DFT results

molybdenum monocarbide (space group P-6m2, #187), Pd solute, rich limits set by the pure elements or spontaneous vacancies, ignoring other compounds
functional: PBEsol on r²SCAN geometries
remark: the same calculation in r2SCAN missed its lab check
Mo-rich equilibrium activation enthalpy of diffusion via V_Mo, with its most stable site as the zero of energy: 8.95 eV
activation energy for Mo-vacancy-mediated diffusion at equilibrium under C-rich conditions, referenced to the most stable site: 8.50 eV

trimolybdenum silicide (space group Pm-3n, #223), Ti solute, rich limits set by the pure elements or spontaneous vacancies, ignoring other compounds
functional: RPBE on r²SCAN geometries
remark: the same calculation in r2SCAN missed its lab check
Mo-rich equilibrium activation enthalpy of diffusion via V_Mo, with its most stable site as the zero of energy: 5.01 eV
activation energy for Mo-vacancy-mediated diffusion at equilibrium under Si-rich conditions, referenced to the most stable site: 4.60 eV

molybdenum mononitride (space group Pnma, #62), Be solute, rich limits set by the pure elements or spontaneous vacancies, ignoring other compounds
functional: PBEsol on r²SCAN geometries
remark: the same calculation in r2SCAN missed its lab check; the perfect host can distort, which makes this less sure; this route is in doubt
Mo-rich equilibrium activation enthalpy of diffusion via V_Mo, with its most stable site as the zero of energy: 3.31 eV
activation energy for Mo-vacancy-mediated diffusion at equilibrium under N-rich conditions, referenced to the most stable site: 2.24 eV

Mo3Al (space group Pm-3n), dissolved Pd, rich limits set by the pure elements or spontaneous vacancies, ignoring other compounds
functional: optB86b-vdW on r²SCAN geometries
remark: the same calculation in r2SCAN missed its lab check; this route is in doubt
Mo-rich equilibrium activation enthalpy of diffusion via V_Mo, with its most stable site as the zero of energy: 6.03 eV
activation energy for Mo-vacancy-mediated diffusion at equilibrium under Al-rich conditions, referenced to the most stable site: 5.21 eV

MoP (space group P-6m2), dissolved Ge, rich limits set by the pure elements or spontaneous vacancies, ignoring other compounds
functional: PBEsol on r²SCAN geometries
remark: the same calculation in r2SCAN missed its lab check; this route is in doubt
Mo-rich equilibrium activation enthalpy of diffusion via V_Mo, with its most stable site as the zero of energy: 10.17 eV
activation energy for Mo-vacancy-mediated diffusion at equilibrium under P-rich conditions, referenced to the most stable site: 5.59 eV